CdHgSTe (No. 6), neutral Te(S) (next to 2 Cd and 2 Hg), simulation box of 24 atoms / HSE06 / computed largest eigenvalue gap in the neighborhood of the Fermi level 0.528 eV / computed E_gap (HOMO-LUMO) 0.528 eV
In₂STe₂ (No. 43), neutral Sᵢ, simulation box of 30 atoms / HSE06 / computed largest eigenvalue gap in the neighborhood of the Fermi level 1.893 eV / computed E_gap (HOMO-LUMO) 1.893 eV
Pd₈As₂P (No. 12) / r2SCAN / atomic volume 15.1 A^3/atom
Cd₃HgO₄ (cadmium mercury oxide) (No. 31), (110) surface plane, 9.6 Å thick layer / PBEsol / VBM depth below vacuum 6.00 eV
(101̄0) PbSnSSe surface (No. 166), 4.8 Å thick layer / PBEsol (remark: doubtful: a label or description may not fit the structure that was computed) / conduction band minimum below the vacuum level 4.17 eV
MoCu5 (P4/mmm), Au substituting for Cu (site 2 of 3), 1 in 45 / PET-MAD-S 1.6 (machine-learned potential) / substitution energy E_sub -0.05 eV
Rb₂MgCdF₆ (rubidium magnesium cadmium fluoride) (No. 225), (110) surface plane, 9.0 Å thick layer / SevenNet-l3i5 (machine-learned potential) / surface energy σ 0.72 J/m2
Ca6ZrSe8 (Fm-3m), neutral Se vacancy (6-fold site), 30-atom cell, from the pure elements / HSE06 (remark: doubtful: it includes the strain energy of another functional's geometry) / formation energy 4.83 eV
Cr₃Mn₃Te₈ (chromium manganese telluride) (No. 166), S(Te) (next to 3 Cr and 1 Mn), 1 out of 16 / PBEsol+DMFT / largest paramagnetic-state d-shell local moment at long times 4.284 μB / maximum equal-time d-shell moment 4.342 μB
Ga₆NAs₄Sb (No. 8), neutral V(As) (site 4 of 4), simulation box of 36 atoms / r2SCAN / average DOS within approximately ±0.4 eV of the Fermi level 0.125 states/eV per atom
Mn-Co-Cu-Ni compound MnCoCuNi (No. 47) / PBEsol / average DOS within approximately ±0.4 eV of the Fermi level 1.140 states/eV per atom / spin polarization near the Fermi level 0.07 % / maximum local spin moment 2.916 μB / enthalpy of mixing ΔH_mix from the P4/mmm end members MnCo₂Ni and MnCu₂Ni 38.59 meV per atom
LiH₂AsOF₆ (No. 74), Mn(Li), 1 out of 4 / DD-RSH-CAM (remark: doubtful) / computed largest eigenvalue gap in the neighborhood of the Fermi level 5.510 eV
Sc₈C₃Se₃O (No. 166), neutral Nᵢ, simulation box of 30 atoms / r2SCAN / average DOS within approximately ±0.4 eV of the Fermi level 0.279 states/eV per atom
Hf4O, (010) film, about 14 Å thick, with Zr for the outermost Hf / HSE06 / work function φ 3.26 eV
Mg₄ZnCdO₆ (magnesium zinc cadmium oxide) (No. 5) / GAM / atomic volume 10.6 A^3/atom
Pd-Ni-Cu compound PdNiCu₂ (No. 166), (112̄0) surface plane, 5.2 Å thick layer / HSE06 (remark: doubtful) / work function φ 4.23 eV